Computed values

Q: What does HSE03 give for ScInN₂ (scandium indium nitride) in R3̄m, no. 166 (under uniaxial strain of -2.25% in the [0001] direction)?
A: The computed band gap is 3.0 eV.

Q: What does r2SCAN give for the Fe-Mn compound Fe₁₃Mn₃ in P4/mmm, no. 123 (remark: doubtful: the cell isn't fully relaxed)?
A: The volume is 12 Å³ per atom.

Q: What does HSE06@PBE give for GeSi₂N₄ in R3m, no. 160 (at 16 GPa)?
A: The computed smallest direct gap is 4.235 eV.

Task: estimate the PBE result for L10 TiGa in P4/mmm (+1.2% uniaxial strain along [001]).
Answer: lattice constant a 2.804 Å, lattice constant c 4.020 Å, density 6.178 g/cm³, mean distance to the nearest neighbour 2.804 Å, shortest distance from Ti to its first shell of neighbours 2.804 Å and longest distance from Ti to its first shell of neighbours 2.823 Å

Task: estimate the rev-vdW-DF2 result for Sc₂Ge₂O₅ in P3̄m1, no. 164.
Answer: computed band gap 1.0 eV

Q: What does LDA give for Sr₂CoVO₆ (strontium cobalt vanadium oxide) in P4/mmm, no. 123 (at 4 GPa) (remark: doubtful)?
A: The net magnetic moment is 0.2 μB per atom.

Q: What does PBEsol give for Sc₆GaC₂Bi in P4/mmm, no. 123 (under uniaxial strain of +3% in the [001] direction, other dimensions fixed)?
A: The density of states within about 0.2 eV of the Fermi level is 0.527 states/eV per atom, the energy relative to the unstrained cell is 10.70 meV/atom and the uniaxial stress, positive in tension is 6.213 GPa.

Q: What does PBE give for the Ti-Mn-Ni-Cu compound Ti₈Mn₂NiCu in P4/mmm, no. 123?
A: The lattice constant a is 3.007 Å and the lattice constant c is 19.59 Å.

Task: estimate the PBE result for C49 zirconium disilicide.
Answer: bulk modulus 126 GPa

Q: What does PBE give for HZO in P2₁, no. 4 ((100) plane strained biaxially by +1.6%)?
A: The hole mass (harmonic mean over directions) is 3.528 m_e, the energy relative to the unstrained cell is 6.637 meV/atom and the mean in-plane stress, positive in tension is 5.757 GPa.

Task: estimate the PBEsol result for cubic cesium antimonide (under uniaxial strain of +2.4% in the [110] direction, other dimensions fixed).
Answer: mean electron effective mass 0.15 electron masses

Q: What does GLLB-SC give for niobium pentoxide in I4/mmm, no. 139 (at 2 GPa)?
A: The computed band gap is 3.0 eV.
Experimentally, Nb2O5 (orthorhombic, Pbam) at ambient pressure has a band gap of 3.5 eV.